Computed values

a substrate-free (010) film of beta-Ga2O3 (C2/m) made up of 10 cationic layers (2 adsorbed H2O per face per 69 Å² surface unit cell, indices based on a 12.2 × 3.0 × 5.8 Å unit cell) was studied in r²SCAN+rVV10 (remark: not checked against measurements; sensitive to the arrangement of H), where its out-of-plane distance between metal-ion layers 1 and 2, numbered from the termination with the higher vacuum level equals 1.636 Å, its out-of-plane distance between metal-ion layers 2 and 3, numbered from the termination with the higher vacuum level equals 1.471 Å, its out-of-plane distance between metal-ion layers 3 and 4, numbered from the termination with the higher vacuum level equals 1.552 Å, its out-of-plane distance between metal-ion layers 4 and 5, numbered from the termination with the higher vacuum level equals 1.508 Å, its out-of-plane distance between metal-ion layers 5 and 6, numbered from the termination with the higher vacuum level equals 1.520 Å and its out-of-plane distance between metal-ion layers 6 and 7, numbered from the termination with the higher vacuum level equals 1.534 Å.
a free-standing (-201) film of 6 cation layers cut from θ (C2/m) Al2O3 (indexed on a 11.8 × 2.9 × 5.6 Å cell, 2×1 cell, with 4 H2O taken up on each face per 41 Å² cell) was studied in r²SCAN+rVV10 (remark: not checked against measurements), where its vertical distance from cation layer 1 to cation layer 2, counted from the surface and averaged over the upper and lower faces equals 1.748 Å, its vertical distance from cation layer 2 to cation layer 3, counted from the surface and averaged over the upper and lower faces equals 2.790 Å and its vertical distance from cation layer 3 to cation layer 4, counted from the surface and averaged over the upper and lower faces equals 1.750 Å.
Within r²SCAN+rVV10, a free-standing (001) film of 6 cation layers cut from polar orthorhombic (Pca21) HfO2 (polar axis c, with 1 H2O taken up on each face per 26 Å² cell, faces named by its polarization as cut) (remark: not checked against measurements; the film left that phase as it relaxed, and what it became depends on the search) is found to have a cation sublattice layer spacing L1–L2 (L1 at the positive face of the polarization P) of 2.613 Å, a cation sublattice layer spacing L3–L4 (L1 at the positive face of the polarization P) of 2.623 Å and a cation sublattice layer spacing L5–L6 (L1 at the positive face of the polarization P) of 2.592 Å.
an unsupported 4-cation-layer slab model of the rutile (P42/mnm) GeO2 (110) surface (p(2×1), both faces with 1 O replaced by 2 F apiece, per 36 Å² cell) was studied in r²SCAN+rVV10 (remark: not checked against measurements), where its vertical distance from cation layer 1 to cation layer 2, counted from the surface and averaged over the upper and lower faces equals 3.137 Å and its vertical distance from cation layer 2 to cation layer 3, counted from the surface and averaged over the upper and lower faces equals 3.118 Å.